Crystal & Symmetry & Case & Functional & Remark & Result \\
\hline
oxygen interstitial in low-density a-InGaZnO4 with a density of 4.75 g cm⁻³ & - & site hosting a peroxide anion at net defect charge 0, cation–O distances 1.89 Å (Ga) and 2.15 Å (In) for one atom, 2.05 Å (Zn) and 2.22 Å (In) for the other & DD-PBE0 & a learned potential made the glass; not checked against measurements, and a related check on crystals missed; a single hole may be bound too weakly; one site in one model; includes a lasting rearrangement of the glass; a lower form of another sort isn't counted & (0/−1) acceptor level below the conduction band 1.25 eV; (−1/−2) double acceptor level below the conduction band 2.44 eV; (0/−1) acceptor level above the valence band 2.89 eV; (−1/−2) double acceptor level above the valence band 1.70 eV \\
2H-WS2 & P63/mmc & interstitial As, in the growth that favours it most, with chemical potentials relative to the elements of 0 eV for As & r2SCAN+rVV10 with HSE06 band edges & a lower state may be missing; not checked against measurements & energy of formation for net charge +3 with the electron chemical potential at the VBM 4.21 eV; energy of formation for net charge +2 with the electron chemical potential at the VBM 4.10 eV; energy of formation for net charge +1 with the electron chemical potential at the VBM 4.43 eV; energy of formation for net charge 0 with the electron chemical potential at the VBM 5.13 eV; energy of formation for net charge -1 with the electron chemical potential at the VBM 5.57 eV; energy of formation for net charge -2 with the electron chemical potential at the VBM 7.96 eV \\
CsCl-type LiAg & Pm-3m & - & TASK & not checked against measurements & Fermi surface area (both spin channels included) 30.2 Å⁻²; average Fermi velocity 13.1 ×10⁵ m/s; DOS at E_F 0.235 states/(eV atom) \\
amorphous Al2O3 with 7.2 F per nm² & - & reaction Al* + 3 F* + 3 SiBr4(g) → Al vacancy + AlBr3(g) + 3 SiFBr3(g) at a top Al atom (originally bonded to 2 O and 2 F), 1.11 nm² cell & HSE06-D3(BJ)//r2SCAN+rVV10 & r2SCAN+rVV10 missed its lab check on which materials etch; one patch of a glass that a learned potential made; the surface is metastable, as it has a lower form & overall energy of reaction per atom etched 2.39 eV \\
Pt(001)/P4mm-PbTiO3(001)/Pt(001) junction in short circuit & - & 17 cation planes thick, ending in PbO, fcc Pt strained to fit the film, abrupt single-domain model, with Sr in place of all the outermost cations at its top interface, at the top electrode & PBEsol with a finer k-mesh on r2SCAN+rVV10 geometries & the same calculation in r2SCAN+rVV10 missed its lab check; carriers spilled into the film in r2SCAN+rVV10, so barriers and fields reflect a pinned band edge, not the interface; includes any change in the interface's bonding & electron barrier with polarization pointing away from the electrode minus that with it pointing toward the electrode 1.57 eV \\
Ru(0001) with an adatom & - & reaction Ru(CO)* + CO(g) → Ru(CO)2* at the added Ru atom (originally bonded to 3 Ru), 1.57 nm² cell & RPBE//r2SCAN+rVV10 & not checked against measurements; a state may be metastable; its electronic state is in doubt & reaction energy of the ligand uptake step -1.58 eV \\
hafnon (hafnium silicate) & - & H interstitial next to the H interstitial, charge -1, spin 1/2, about C2 symmetry, nucleus: O with 1 Si at 1.63 Å and 2 Hf at 2.16 to 2.22 Å, 2.4 Å from the atom with the most spin, mean of 2 alike & HSE & this charge is never the stable one & p-orbital spin population in the atom's PAW sphere 0.016 electrons \\
a-SiO2 with an OH site density of 4.1 sites/nm² & - & reaction O-H* + Zr(NMe2)4 → O-Zr(NMe2)3* + HNMe2 (Zr(NMe2)4 = tetrakis(dimethylamido)zirconium) at a full inhibitor layer of acetic acid (bound by AcOH + OH* → C2H3O2* + H2O; 3.4 per nm²), simulation cell cross-section 1.45 nm² & optB88-vdW//r2SCAN+rVV10 & not checked against measurements; from a constrained structure, not a true saddle; one patch of a glass that a learned potential made; the slab has a lower form & energy of the transition state with respect to the separated reactants -0.21 eV; barrier height measured from the adsorbed state 1.09 eV \\
Rh at an Ti site in a-Ti42C17N41 & - & site average & PBEsol on r2SCAN geometries & not checked against measurements; a learned potential made the glass; sites were chosen for an easy hop of the host's atom & binding energy with an adjacent titanium vacancy, positive when binding is favorable 0.00 eV; E_m (hop into adjacent Ti vacancy) 0.98 eV; activation energy of the vacancy hop relative to that of Ti itself (difference in barriers minus vacancy binding) -0.20 eV \\
pair of bare W(110) and, as its reference, amorphous SiO2 with 4.1 OH/nm² & - & initial uptake of bis(cyclopentadienyl)dimethylhafnium after the inhibitor acetic acid (100 Pa; a layer with a one-molecule gap in each cell wherever it stays), 10 Pa precursor partial pressure & transition-state theory on optB88-vdW//r2SCAN+rVV10 (no better than guessing on published processes) & r2SCAN+rVV10 missed its lab check on sticking probabilities; first steps on ideal surfaces, not a film's selectivity; one patch of a glass that a learned potential made; the slab has a lower form; this approach missed its lab check on selectivity; uptake on SiO2 may be too low; uptake on W(110) may be too low & decadic logarithm of the uptake rate ratio r(W(110))/r(SiO2) at 150 °C -45.0 \\
clean Si(001)-2×1, calculated in a cell of four dimers & - & reaction Si2H6(g) → SiH3* + SiH3* (dissociative adsorption; the two halves go to facing atoms of two dimer rows) at whichever two nearby dimer atoms give the lowest path (bare Si and bare Si), 1.18 nm² cell & HSE06-D3(BJ)//r2SCAN+rVV10 & r2SCAN+rVV10 missed its lab check on barriers; a spin crossing wasn't calculated; a state with two lone dangling bonds may have a lower, spin-polarized form & ΔE‡ (from the adsorbed state) 0.43 eV; E_TS − E(separated reactants) -0.40 eV; overall energy barrier (largest rise from any state to a later one) 0.43 eV \\
an isolated pair of neutral C and Ne atoms & - & lowest electronic state found, head-on collision, by centre-of-mass energy & scalar-relativistic Hartree-Fock & not checked against measurements & r_min at 1000 eV 0.2438 Å; r_min at 3000 eV 0.1332 Å \\
CH3C(CH3)N on the Co/Si-terminated (100) surface of CoSi & - & - & rev-vdW-DF2 & - & d(N_ads–Si_surf), shortest 1.79 Å; d(N_ads–Co_surf), shortest 1.95 Å; intra-adsorbate C–C bond length 1.50 Å; intramolecular C–N bond length of the adsorbed species 1.29 Å \\
Al(CH3)3 on the Al/Rh-terminated (110) surface of RhAl & - & - & rev-vdW-DF2 & this method missed its lab check & surface binding energy of the adsorbate, E_b (negative if bound) -1.47 eV; formation energy relative to Al(s), CH4(g) and H2(g) 0.54 eV \\
the gas-phase ion-pair formation e⁻ + Ru(EtCp)Me → RuMe⁺ + EtCp⁻ + e⁻ & - & - & ωB97M-V//ωB97X-D3(BJ) & not checked against measurements; a ground state's spin is unsure & 0 K thermochemical threshold energy 9.74 eV \\
hydrolysis of the Si–C bond in Si(OH)3-CH2SiH3 (a cluster model of SiC or SiCO) by water in aqueous solution & - & 1 further explicit water, in pure water, an alternative to the lowest path found, dissociative path & r2SCAN-D4/SMD//B3LYP-D4 & this method missed its lab check; rough, as a constrained structure stands in for a saddle & overall free-energy barrier ΔG‡ (25 °C, largest climb from the reactants or any earlier minimum) 188.0 kJ mol⁻¹ \\
single gas-phase pair of neutral He and Lu atoms & - & collision: head-on, energy: CM frame, electronic state: lowest found & scalar-relativistic Hartree-Fock & not checked against measurements & r_min at 1000 eV 0.2936 Å; r_min at 3000 eV 0.181 Å \\
surface reaction NiI2* → NiI* + I* on the Ni-terminated δ-Ni2Si(100) surface (axes b < a < c) & - & - & r2SCAN+rVV10//rev-vdW-DF2 & the same calculation in rev-vdW-DF2 missed its lab check; no saddle, as the path falls straight to the products; the top lies below the separated reactants or products & barrier along the proposed path, relative to the adsorbed reactant -0.15 eV \\
free-standing (112) slab of tetragonal (P42/nmc) HfO2 with 8 cation layers & - & Miller indices referred to a 3.6 × 3.6 × 5.2 Å cell, 1 HCl adsorbed per 36 Å² surface cell on each side & one-shot HSE06 on r2SCAN+rVV10 orbitals and geometries & not checked against measurements; it may have no barrier to the lower form; sensitive to the arrangement of H; only metastable; the k-mesh can miss a band edge & electron affinity from the bulk CBM, averaged over both surfaces 3.23 eV \\
pair of bare Mo(110) and, as its reference, amorphous HfO2 with 6.7 OH/nm² & - & initial uptake of MoCl5 after the inhibitor butylphosphonic acid (100 Pa; a layer with a one-molecule gap in each cell wherever it stays), 10 Pa precursor partial pressure & transition-state theory on r2SCAN+rVV10 (no better than guessing on published processes) & this method missed its lab check on sticking probabilities; first steps on ideal surfaces, not a film's selectivity; one patch of a glass that a learned potential made; this approach missed its lab check on selectivity; uptake on HfO2 is rough & decadic logarithm of the uptake rate ratio r(Mo(110))/r(HfO2) at 250 °C 0.0 \\
[Ti(C6H4O2)(OH)2(H2O)2](aq) & - & distorted octahedral, singlet, ligand bound by 2 phenolic O; ligand, in any protonation state: catecholate & B3LYP-D4/C-PCM with no outer waters & - & maximum harmonic vibrational wavenumber 3831 1/cm \\
TiN(111), with a full layer of F in the places of the next N & - & H2 adsorbed, 0.93 nm² cell, gas at 10 Pa & transition-state theory on rev-vdW-DF2//r2SCAN+rVV10 & not checked against measurements & lg θ_eq for molecular adsorption at 250 °C, with no reactions considered -6.6 \\
amorphous In-Ga-Zn oxide (In:Ga:Zn = 5:1:3) & - & O atom (bonded to 1 In and 2 Ga; 2.90 Å from the defect) at an O vacancy holding one H (charge +1; as H on metal; the missing O was bonded to 2 In, 1 Ga and 1 Zn; nearest metals Ga at 2.0 Å, In at 2.3 Å, In at 2.5 Å, Zn at 2.5 Å and In at 3.4 Å) & r²SCAN & not checked against measurements; a learned potential made the glass; without the cell's charged background, about 0.2 eV higher per unit of positive charge; with the core hole its sign may differ & initial-state ΔBE(O 1s) vs. the O mean in the defect-free film 0.40 eV; O 1s BE shift (initial state only, same atom, defective minus pristine) -0.13 eV \\
bare Cu(111) slab & - & reaction Hf(NEtMe)4 → C12H31HfN4* + H* (by C-H scission; Hf(NEtMe)4 = tetrakis(ethylmethylamido)hafnium) at a full inhibitor layer of acetic acid (bound by AcOH → C2H3O2* + ½ H2; 6.7 per nm²), less one molecule per cell,, 1.48 nm² supercell, gas pressure 10 Pa & transition-state theory on rev-vdW-DF2//r2SCAN+rVV10 & not checked against measurements; an unconfirmed saddle; the inhibitors move aside, over an unknown barrier; with estimated vibrations & Arrhenius activation energy referenced to the adsorbed state at 250 °C 1.41 eV; decadic logarithm of the rate coefficient in s⁻¹ for reaction out of the adsorbed state at 250 °C -1.1; log10 of the reactive uptake coefficient at 250 °C -16.7 \\
reaction Ti(CH3CH(CH3)O)4(g) + 9/4 [Al(CH3)2Cl]2(g) → Al3Ti(s) + 3/2 AlCl3(g) + 4 CH3C(CH3)O(g) + 3 CH3CCH(g) + 19/2 H2(g) & - & - & RPBE//rev-vdW-DF2 & this method missed its lab check, putting depositions too far uphill & ΔE_el for the reaction 15.94 eV; reaction free energy at 200 °C with each gas at 1 bar 4.53 eV; reaction free energy at 300 °C with each gas at 1 bar 2.60 eV; reaction free energy at 400 °C with each gas at 1 bar 0.67 eV \\
GaP & F-43m & shifted antiphase boundary on (110), after sliding sideways from the ideal structure, repeated every 29 Å & HSE06 on r2SCAN geometries & not checked against measurements & calculated bandgap narrowing 0.268 eV; ΔE_VBM (E_VBM minus that of the perfect crystal) 0.178 eV; CBM shift relative to the perfect crystal -0.090 eV; calculated bandgap of the fault-free crystal 2.258 eV \\
GeO2 in non-crystalline form & - & reaction Ge-O + H2O → Ge-OH + H-O of one molecule with one Ge-O bond, for one representative 1.76 Å Ge–O bond, attacked Ge coordinated by 4 O, leaving O by 2 Ge, Ge–O–Ge angle 126° & PBE0-D3(BJ) on r2SCAN+rVV10 geometries & barely checked against measurements; a learned potential made the glass; other bonds change too; probably about 0.2 eV too low, to judge by coupled cluster on molecules; the highest of 2 saddles; includes the molecule's move from another atom, where it may react more easily & transition-state energy above the molecule's lowest state beside the bond 1.49 eV \\
halite-type AlN with scandium replacing 16.7% of the host cations & - & no applied stress, one SQS realization with cell contents Al40Sc8N48 & GGA-PBEsol & the same calculation in r2SCAN+rVV10 missed its lab check & energy difference from the wurtzite phase, E − E_wurtzite 118.4 meV per formula unit \\
ScI3 adsorbed on Al/Sc-terminated Al3Sc(111) & - & - & r2SCAN+rVV10//rev-vdW-DF2 & the same calculation in rev-vdW-DF2 missed its lab check on binding energies & Gibbs free energy change on adsorption (harmonic) at 200 °C and 10 Pa -2.30 eV; Gibbs free energy change on adsorption (harmonic) at 300 °C and 10 Pa -2.02 eV; Gibbs free energy change on adsorption (harmonic) at 400 °C and 10 Pa -1.75 eV \\
shandite-type Ni3Sn2S2 & R-3m & r2SCAN-relaxed structure & LAK + Boltzmann transport with a constant relaxation time & the same calculation in r2SCAN missed its lab check on Hall coefficients for a constant mean free path & ordinary R_H (B ∥ a, B → 0, 295 K) -6.84 ×10⁻¹⁰ m³/C; ordinary part of the weak-field Hall coefficient at 295 K for H//c (R_H < 0 if electron-like) -10.4 ×10⁻¹⁰ m³/C; orientationally averaged weak-field ordinary Hall coefficient at 295 K -8.03 ×10⁻¹⁰ m³/C \\
bond breaking in a free TaBr molecule to give neutral Ta and Br atoms & - & - & B2GP-PLYP-D3(BJ)//ωB97X-D3(BJ) & not checked against measurements; includes a large, rough spin-orbit shift; a ground state's spin is unsure; spin-contaminated; an atom's spin-orbit lowering may be too small & ΔE_diss(0 K) 3.59 eV \\
planar-constrained hexagonal h-GaN with 8.33% of the cations replaced by Mg and 4.17% by Nb & - & no applied stress, one SQS realization with cell contents Ga42Mg4Nb2N48 & GGA-PBEsol & not checked against measurements & energy difference from the wurtzite phase, E − E_wurtzite 368.5 meV per formula unit \\